FeAsP (Pmn2₁, orthorhombic) was studied in r2SCAN meta-GGA, where its elastic stiffness C44 equals 184 GPa, its elastic stiffness C55 equals 99.3 GPa and its elastic stiffness C66 equals 177 GPa.
PdInIrO₆ (P-31c, trigonal) was studied in r2SCAN meta-GGA, where its elastic stiffness C11 equals 304 GPa, its elastic stiffness C12 equals 162 GPa, its elastic stiffness C13 equals 134 GPa, its elastic stiffness C33 equals 185 GPa, its elastic stiffness C44 equals 78.8 GPa and its elastic stiffness C15 equals -2.0 GPa.
RhIr₂Te₆ (C2/m, monoclinic) was studied in r2SCAN meta-GGA, where its elastic stiffness C11 equals 204 GPa, its elastic stiffness C12 equals 64.1 GPa, its elastic stiffness C13 equals 66.6 GPa, its elastic stiffness C22 equals 182 GPa, its elastic stiffness C23 equals 53.5 GPa and its elastic stiffness C33 equals 106 GPa.
Ba4RhAg (C2/c) was studied in r2SCAN+rVV10, where its elastic stiffness C44 equals 1.1 GPa, its elastic stiffness C55 equals 14.9 GPa, its elastic stiffness C66 equals 6.1 GPa, its elastic stiffness C15 equals -0.4 GPa, its elastic stiffness C25 equals -2.7 GPa and its elastic stiffness C35 equals -3.9 GPa.
Sc₄Co₃Ru (P4/mmm, tetragonal) was studied in r2SCAN meta-GGA, where its elastic stiffness C11 equals 216 GPa, its elastic stiffness C12 equals 50.0 GPa, its elastic stiffness C13 equals 51.9 GPa, its elastic stiffness C33 equals 215 GPa, its elastic stiffness C44 equals 53.2 GPa and its elastic stiffness C66 equals 64.7 GPa.
Within r2SCAN meta-GGA, Sc2Pt4GaGe (Amm2) is found to have an elastic stiffness C11 of 343 GPa, an elastic stiffness C12 of 130 GPa, an elastic stiffness C13 of 114 GPa, an elastic stiffness C22 of 198 GPa, an elastic stiffness C23 of 147 GPa and an elastic stiffness C33 of 206 GPa.
TaS₃ (C2/m, monoclinic) was studied in r2SCAN+rVV10, where its elastic stiffness C11 equals 51.7 GPa, its elastic stiffness C12 equals 13.5 GPa, its elastic stiffness C13 equals 22.0 GPa, its elastic stiffness C22 equals 199 GPa, its elastic stiffness C23 equals 18.5 GPa and its elastic stiffness C33 equals 61.1 GPa.
Within r2SCAN meta-GGA, Mg₃InN (Pm-3m, cubic) is found to have an elastic stiffness C11 of 121 GPa, an elastic stiffness C12 of 54.5 GPa and an elastic stiffness C44 of 67.3 GPa.
Y2Te4O11 (C2/c) was studied in r2SCAN meta-GGA, where its elastic stiffness C46 equals -13.6 GPa.
Within r2SCAN+rVV10, KGe₃As₃ (Pnma, orthorhombic) is found to have an elastic stiffness C11 of 36.1 GPa, an elastic stiffness C12 of 23.8 GPa, an elastic stiffness C13 of 5.2 GPa, an elastic stiffness C22 of 105 GPa, an elastic stiffness C23 of 6.8 GPa and an elastic stiffness C33 of 20.5 GPa.
Within r2SCAN meta-GGA, PdAg₈Au₃ (P2/m, monoclinic) is found to have an elastic stiffness C46 of -13.2 GPa.
Within r2SCAN+rVV10, La₆Bi₂Sb₃Se (C2/m, monoclinic) is found to have an elastic stiffness C44 of 61.0 GPa, an elastic stiffness C55 of 27.5 GPa, an elastic stiffness C66 of 23.4 GPa, an elastic stiffness C15 of 17.3 GPa, an elastic stiffness C25 of -9.2 GPa and an elastic stiffness C35 of -7.9 GPa.
Within r2SCAN meta-GGA, Ni₂PdZn₄ (I4/mmm, tetragonal) is found to have an elastic stiffness C11 of 153 GPa, an elastic stiffness C12 of 152 GPa, an elastic stiffness C13 of 116 GPa, an elastic stiffness C33 of 175 GPa, an elastic stiffness C44 of 85.4 GPa and an elastic stiffness C66 of 104 GPa.
Within r2SCAN meta-GGA, Mg3ZrPt2 (Pmc21) is found to have an elastic stiffness C44 of 19.0 GPa, an elastic stiffness C55 of 52.3 GPa and an elastic stiffness C66 of 29.8 GPa.
Within r2SCAN meta-GGA, Ca₂CuRh₃O₈ (Cm, monoclinic) is found to have an elastic stiffness C11 of 208 GPa, an elastic stiffness C12 of 125 GPa, an elastic stiffness C13 of 80.1 GPa, an elastic stiffness C22 of 258 GPa, an elastic stiffness C23 of 89.4 GPa and an elastic stiffness C33 of 168 GPa.
BaPd₄P₂ (Cmmm, orthorhombic) was studied in r2SCAN meta-GGA, where its elastic stiffness C44 equals 37.0 GPa, its elastic stiffness C55 equals 7.7 GPa and its elastic stiffness C66 equals 33.8 GPa.